DFT results

Si at the Σ5 (310)[001] symmetric tilt grain boundary in fcc Cu, substituting for Cu 2.7 Å from the boundary plane, one solute atom per 0.81 nm² / r2SCAN meta-GGA (remark: this method missed its lab check) / segregation energy from a substitutional site in bulk Cu (negative if bound) -0.06 eV